DFT results

DFT-PBEsol gives β-HfMo2O8 (space group C2/c, #15) ((001) in-plane biaxial strain of -2%) an E(ε) − E(0) of 6.849 meV per atom and an average in-plane stress (tensile positive) of -4.447 GPa. MACE-MPA-0 (machine-learned potential) gives BiBrCaS2 (space group C2/m, #12) ((010) in-plane biaxial strain of +2%) an E(ε) − E(0) of 3.418 meV per atom and an average in-plane stress (tensile positive) of 0.913 GPa. MACE-MPA-0+D3(BJ) (machine-learned potential) predicts that AsBi3Ga3In (space group Amm2, #38) ((001) in-plane biaxial strain of -0.5%) has an E(ε) − E(0) of 0.218 meV per atom and an average in-plane stress (tensile positive) of -0.231 GPa. PET-OMat-S (machine-learned potential) gives GeMgO3 ilmenite (uniaxial [0001] strain of +1%, laterally clamped) an E(ε) − E(0) of 0.854 meV per atom and a longitudinal stress in uniaxial tension (+) or compression (−) of 2.686 GPa. DFT-PBEsol predicts that HgZn3S2Se2 (space group Pm) (+3% uniaxial strain along [100], other dimensions held) has an E(ε) − E(0) of 7.386 meV per atom and a longitudinal stress in uniaxial tension (+) or compression (−) of 3.490 GPa. rVV10 predicts that AlGa7S8 (space group P3m1, #156) (+0.5% axial strain in the [11-20] direction) has an E(ε) − E(0) of 0.168 meV per atom and a longitudinal stress in uniaxial tension (+) or compression (−) of 0.481 GPa. hybrid DFT (HSE06) predicts that CoPt8 (space group I4/mmm, #139) ((001) in-plane biaxial strain of -0.75%) (remark: doubtful) has an E(ε) − E(0) of 1.553 meV per atom and an average in-plane stress (tensile positive) of -2.060 GPa. PET-MAD-S 1.6 (machine-learned potential) predicts that Ag5Ba2S6Y (space group C2/m, #12) (+1% biaxial (010) strain at constant perpendicular cell length) has an E(ε) − E(0) of 1.900 meV per atom and an average in-plane stress (tensile positive) of 1.271 GPa. DFT-PBEsol gives AsGa4P3 (space group P3m1, #156) ((11-20) in-plane biaxial strain of -0.5%) an E(ε) − E(0) of 0.575 meV per atom and an average in-plane stress (tensile positive) of -0.891 GPa. DFT (LDA) predicts that AgAlS4Sn (space group I-4, #82) ((001) in-plane biaxial strain of +1.6%) has an E(ε) − E(0) of 1.119 meV per atom and an average in-plane stress (tensile positive) of 0.528 GPa. PET-OMat-S (machine-learned potential) gives Ni6WZn (space group P4/mmm, #123) (+2% biaxial (001) strain at constant perpendicular cell length) an E(ε) − E(0) of 11.98 meV per atom and an average in-plane stress (tensile positive) of 7.877 GPa. r²SCAN+rVV10+SOC predicts that Ba2Ga4InMgZn2 (space group C222, #21) ((001) in-plane biaxial strain of -1%) has an E(ε) − E(0) of 1.574 meV per atom and an average in-plane stress (tensile positive) of -1.105 GPa.